formula, symmetry, system, theory, remark, result
gallium arsenide (GaAs), -, defect pair of N at the As position and O at the As position, HSE06 hybrid DFT, shallow levels aren't counted, q_max (most positive stable charge) 1 e
In2Te(0001), No. 164, "top layer In, then Te", r2SCAN+rVV10, -, vertical relaxation of surface indium (negative towards the centre of the slab) 0.05 Å
Gd2(C3H2O6)3·6H2O, R32, "(01-12) surface, ending in O (out of HO) over H (out of HO) and CHO, from the bulk band edges", r2SCAN+rVV10, -, E_vac − E_CBM 2.65 eV
tin triphosphide (SnP3), No. 166, "(01-12)-oriented surface, top layer half a layer of Sn, then P", r2SCAN meta-GGA, -, direction-averaged surface stress (tensile positive) -0.5 N/m
Sb3AsTe6(001), No. 11, "top layer Te, then Sb, Te and Sb, from the bulk band edges", HSE06 hybrid DFT, -, ionization energy 4.76 eV
ZrSiO4, I41/amd, P on Si's site next to P on Si's site, HSE06 hybrid DFT, -, "complex binding energy (Fermi level at the valence band maximum, > 0 is attractive) -0.24 eV; complex binding energy (Fermi level in the middle of the gap, > 0 is attractive) -0.24 eV; complex binding energy (neutral defects, > 0 is attractive) 0.95 eV"
AgMgNiF6, C2/c, "(011) surface, ending in F over 2 F", r2SCAN+U, -, vertical relaxation of surface fluorine (negative towards the centre of the slab) -0.06 Å
monoclinic HfO2, P21/c, Al on Hf's site next to N on O's site, r2SCAN meta-GGA, -, trap level Et − Ev (3+/2+) 0.74 eV; trap level Et − Ev (2+/2−) 1.57 eV
GeSe2O6(011), No. 14, "top layer O, then Se and O", r2SCAN meta-GGA, -, γ_surf 0.56 J/m²
scheelite strontium tungstate, No. 88, Cl at the O position, r2SCAN with HSE06 band edges, -, trap level Et − Ev (+/0) 3.97 eV; trap depth Ec − Et (+/0) 2.07 eV
Ca3In2Si3O12, Ia-3d, Ca on In's site, r2SCAN with HSE06 band edges, -, number of unpaired electrons (q = +1) 0.00; number of unpaired electrons (q = 0) 1; number of unpaired electrons (q = -1) 0.00
YCuS2, Pnma, "Sm on Y's site, in the growth that favours it most", r2SCAN with HSE06 band edges, -, defect formation energy E^f for a mid-gap Fermi level 0.23 eV
α-CsCl, Pm-3m, "(211) surface, ending in half a plane of CsCl over CsCl, from the bulk band edges", r2SCAN+rVV10, -, E_vac − E_CBM 0.22 eV
BaV2(P2O7)2, P-1, "(01-1) surface, ending in O (out of VO) over V (out of VO) and O, from the bulk band edges", r2SCAN+U, -, ionization energy 5.74 eV
WBi6O12(11-20), No. 148, "top layer Bi, then O and BiO", r2SCAN meta-GGA, -, vertical relaxation of surface bismuth (negative towards the centre of the slab) -0.14 Å
rhombohedral molybdenum disulfide, -, "Cl at the S position, site 3a at 0 0 0.42", r2SCAN+rVV10 with HSE06 band edges, -, full width at half maximum of the emission band at 300 K for hole capture at charge 0 0.18 eV